(111) face of silicon with one hydrogen atom chemisorbed on each outermost atom, loss peak (mostly the Si-H stretch of SiH bonded to three Si) in the infrared difference spectrum (after less before, reacting groups only, field normal to the surface, 20 cm-1 line width) of the step Si-H* + SiMe3(NMe2) → Si-SiMe3* + HNMe2, computational cell 1.2 nm² in area by r2SCAN+rVV10 (remark: not checked against measurements; this method's intensities are noisy on Si and Ge, and weak ones by twofold or more; the product may have lower forms) -> infrared intensity lost (per cell, as that of one line of the same height) 78 km/mol
alpha-cristobalite SiO2 (101) surface carrying 4.9 × 10¹⁴ single silanols/cm², loss peak (mostly the O-H stretch of hydrogen-bonded OH bonded to Si; the lower in wavenumber of 2 such) in the infrared difference spectrum (after less before, reacting groups only, field normal to the surface, 20 cm-1 line width) of the step Hf-O-H* + SiCl4 → Hf-O-SiCl3* + HCl (earlier: HfCl4 binds at O-H and loses Cl as HCl, then H2O replaces the grafted group's Cl with OH, releasing HCl (three times)), computational cell 1.6 nm² in area by r2SCAN+rVV10 (remark: not checked against measurements; the product may have lower forms) -> infrared intensity lost (per cell, as that of one line of the same height) 67 km/mol